Q: What does PBE give for NiAs-type ScTe?
A: The N(E) within ~0.2 eV of EF is 0.828 states/eV per atom and the average vF is 2.940 10⁵ m/s.

Q: What does PBEsol give for LaAl2Sb2 in P-3m1 (at the lattice parameters of LaAl2Ge2)?
A: The N(E) within ~0.2 eV of EF is 0.580 states/eV per atom, the isotropically averaged Drude plasma energy is 5.135 eV, the Drude ħω_p (ab-plane component) is 5.391 eV, the ħω_p,c is 4.582 eV, the mean ρ0 × λ over crystal directions is 12.69 10⁻¹⁶ Ω m² and the resistivity–mean free path product in the basal plane is 11.51 10⁻¹⁶ Ω m².

Q: What does PBE give for Ni2B in I4/mcm?
A: The N(E) within ~0.2 eV of EF is 0.635 states/eV per atom.

Task: estimate the PBE result for tetragonal CsO2 (+3% (110) biaxial strain, out-of-plane dimension fixed).
Answer: N(E) within ~0.2 eV of EF 2.269 states/eV per atom and average vF 0.822 10⁵ m/s

Q: What does SCC-DFTB (tight binding) give for body-centered cubic Ag?
A: The N(E) within ~0.2 eV of EF is 0.350 states/eV per atom, the average vF is 11.50 10⁵ m/s and the energy relative to fcc is 13.22 meV/atom.

Task: estimate the PBE+SOC result for CaAl2Si2 in P-3m1.
Answer: N(E) within ~0.2 eV of EF 0.135 states/eV per atom

Q: What does PBEsol give for CsCl-type RuAl (-2.25% (111) biaxial strain, out-of-plane dimension fixed)?
A: The N(E) within ~0.2 eV of EF is 0.728 states/eV per atom, the average vF is 5.960 10⁵ m/s, the isotropically averaged Drude plasma energy is 8.233 eV, the Drude ħω_p (ab-plane component) is 8.284 eV, the ħω_p,c is 8.129 eV and the mean ρ0 × λ over crystal directions is 5.319 10⁻¹⁶ Ω m².

Q: What does PBEsol give for LiPt2 in Fd-3m?
A: The N(E) within ~0.2 eV of EF is 0.367 states/eV per atom, the isotropically averaged Drude plasma energy is 5.588 eV and the mean ρ0 × λ over crystal directions is 12.52 10⁻¹⁶ Ω m².

Q: What does r2SCAN give for hexagonal HfB2?
A: The N(E) within ~0.2 eV of EF is 0.096 states/eV per atom, the isotropically averaged Drude plasma energy is 4.828 eV, the Drude ħω_p (ab-plane component) is 4.907 eV, the ħω_p,c is 4.668 eV, the mean ρ0 × λ over crystal directions is 21.73 10⁻¹⁶ Ω m² and the resistivity–mean free path product in the basal plane is 21.06 10⁻¹⁶ Ω m².

Q: What does PBE+SOC give for HfTi3N4 in P4/mmm?
A: The N(E) within ~0.2 eV of EF is 0.407 states/eV per atom.

Q: What does r2SCAN give for body-centered cubic Rb (biaxial ε∥ = -1.6%, (001) plane)?
A: The N(E) within ~0.2 eV of EF is 0.829 states/eV per atom, the average vF is 8.175 10⁵ m/s, the isotropically averaged Drude plasma energy is 3.804 eV, the Drude ħω_p (ab-plane component) is 3.807 eV, the ħω_p,c is 3.797 eV and the mean ρ0 × λ over crystal directions is 26.70 10⁻¹⁶ Ω m².
Experimentally, unstrained Rb (Im-3m) has a plasma energy of 3.65 eV (from optical plasma edge, core polarisation neglected).

Q: What does PBEsol give for B11 TiAu in P4/nmm?
A: The N(E) within ~0.2 eV of EF is 0.523 states/eV per atom, the average vF is 4.249 10⁵ m/s, the isotropically averaged Drude plasma energy is 4.011 eV, the Drude ħω_p (ab-plane component) is 4.418 eV, the ħω_p,c is 3.039 eV and the mean ρ0 × λ over crystal directions is 13.90 10⁻¹⁶ Ω m².